[DFT-r2SCAN] Sr2Mn2CuAs2O2 in I-4m2: elastic constant C11 = 174 GPa, elastic constant C12 = 63.0 GPa, elastic constant C13 = 43.8 GPa, elastic constant C33 = 98.8 GPa, elastic constant C44 = 59.8 GPa, elastic constant C66 = 70.9 GPa
[DFT-r2SCAN] SrPt2Sn2 in P21/m: elastic constant C46 = -10.0 GPa
[DFT-r2SCAN] V3PdS6 in P-1: elastic constant C44 = 35.0 GPa, elastic constant C55 = 31.4 GPa, elastic constant C66 = 46.3 GPa, elastic constant C14 = -5.3 GPa, elastic constant C15 = 8.3 GPa, elastic constant C16 = -9.9 GPa
[DFT-r2SCAN] CaZrGeO5 in P-1: elastic constant C24 = 21.3 GPa, elastic constant C25 = 9.9 GPa, elastic constant C26 = -20.1 GPa, elastic constant C34 = -15.0 GPa, elastic constant C35 = 5.2 GPa, elastic constant C36 = -5.8 GPa
[DFT-r2SCAN] InSc7S5 in Cmcm: elastic constant C11 = 153 GPa, elastic constant C12 = 74.2 GPa, elastic constant C13 = 55.9 GPa, elastic constant C22 = 139 GPa, elastic constant C23 = 68.6 GPa, elastic constant C33 = 163 GPa
[DFT-r2SCAN] CuB2S4O16 in P-1: elastic constant C45 = -0.8 GPa, elastic constant C46 = 8.1 GPa, elastic constant C56 = -2.2 GPa
[DFT-r2SCAN] ordered ZnGa0.5Al0.5 in Pmma: elastic constant C11 = 126 GPa, elastic constant C12 = 67.7 GPa, elastic constant C13 = 54.5 GPa, elastic constant C22 = 117 GPa, elastic constant C23 = 53.1 GPa, elastic constant C33 = 149 GPa
[DFT-r2SCAN] Ag5Zr in C2/m: elastic constant C46 = -12.5 GPa